PET-OMat-S (machine-learned potential) predicts that the (110) surface of Ga2SiSe (space group I-42d) (4.0 Å film) has a surface energy σ of 0.49 J m-2.
DFT-r2SCAN predicts that BaIrGa$_2$(11$\bar{2}$0) (space group R$\bar{3}$m) (4.3 Å film) has a work function Φ of 2.63 eV.
r2SCAN+SOC gives Pt$_4$Cu$_3$Al$_3$(11$\bar{2}$0) (space group P3m1) (6.2 Å film) (remark: doubtful: it includes the strain energy of another functional's geometry) a surface energy σ of 1.50 J m-2.
MACE-MPA-0 (machine-learned potential) gives Fe$_7$Co(1 0 0) (space group I4/mmm) (5.9 Å film) a surface energy σ of 2.46 J m-2.
DFT-r2SCAN gives SrLa$_2$Sn$_2$(1 0 0) (space group P4/mbm) (9.0 Å film) a DOS within ~0.2 eV of E$_F$ of 0.905 states/eV per atom.
DFT-r2SCAN gives P substituting for As (site 2 of 2) in Cs2Mo3As3 (space group P-6m2) (1 in 12) a DOS within ~0.4 eV of E$_F$ of 0.511 states/eV per atom.
rMS-RPBEl predicts that Y$_3$CoAl$_3$Sn$_2$(10$\bar{1}$0) (space group P$\bar{6}$2m) (18.6 Å film) (remark: doubtful: it includes the strain energy of another functional's geometry) has a surface energy σ of 0.99 J m-2.
DFT-HSE06 predicts that Ba$_2$ThAg$_2$Se$_5$(0 1 0) (space group C2/m) (6.5 Å film) has a theoretical E$_{gap}$ of 1.74 eV.
DFT (LDA) gives RhMoO$_5$ (space group Pmma) a net magnetization of 0.00 μB per atom.
DFT (LDA) predicts that TiCoNiCu(1 1 0) (space group P4mm) (4.2 Å film) has a work function Φ of 4.68 eV.
DFT-r2SCAN gives a gold-for-nickel substitution (Au$_{\mathrm{Ni}}$) in Mn$_2$Rh$_9$Ni (space group P4/mmm) (1 in 4) (remark: doubtful) an energy of substitution of 0.71 eV.
DFT-r2SCAN gives ordered Zr$_{0.75}$Ti$_{0.25}$N(1 0 0) (space group I4/mmm) (6.7 Å film) (remark: doubtful) a DOS within ~0.2 eV of E$_F$ of 0.394 states/eV per atom.
DFT-HSE06 predicts that LaZnNiGe$_2$(1 0 0) (space group I$\bar{4}$m2) (8.3 Å film) (remark: doubtful: it includes the strain energy of another functional's geometry) has a surface energy σ of 1.32 J m-2.
DFT-r2SCAN gives Sn$_4$BiTe$_5$(1 1 0) (space group I4/m) (14.1 Å film) an avg. NN distance r$_{NN}$ of 3.014 Å, a z$_{max}$ − z$_{min}$ of the slab's atomic positions of 12.62 Å and a shortest interatomic distance of 2.942 Å.
DFT-PBEsol predicts that InMnVF$_6$ (space group P312) (remark: doubtful: the cells may differ in a second way, such as a distortion that only some of them made, so their differences needn't come from the stated change) has a theoretical E$_{gap}$ of 0.00 eV.
PBEsol+D3(BJ) gives the (100) surface of CaAg2GeS4 (space group I222) (16.9 Å film) (remark: doubtful: it includes the strain energy of another functional's geometry) a surface energy σ of 0.65 J m-2.